When an isolated Se⁰–Ag⁰ atom pair (pair energy minus the sum of the isolated-atom energies, lowest state found) is calculated with scalar-relativistic r²SCAN (remark: not checked against measurements), the interaction energy ΔE_int at 1.3 Å is 42.60 eV, the interaction energy ΔE_int at 1.4 Å is 26.41 eV, the interaction energy ΔE_int at 1.5 Å is 16.01 eV, the interaction energy ΔE_int at 1.6 Å is 9.247 eV, the interaction energy ΔE_int at 1.8 Å is 1.971 eV and the interaction energy ΔE_int at 2 Å is -1.007 eV.

When a Ga atom (bonded to 5 O; to 4 O without the defect; 2.51 Å from the defect) at interstitial H (charge -1; as a hydroxyl; nearest metals Ga at 2.5 Å, Ga at 2.5 Å, Ga at 2.6 Å, Ga at 2.7 Å and Ga at 2.7 Å) in Ga2O3 in the amorphous state is calculated with HSE06 on r²SCAN geometries (remark: such values missed their lab check; a learned potential made the glass; metals trap two of the electrons, and in HSE06 such forms are almost never as stable as charge +1; includes a lasting rearrangement of the glass), the C_Q (e²qQ/h) of ⁷¹Ga is -15.6 MHz.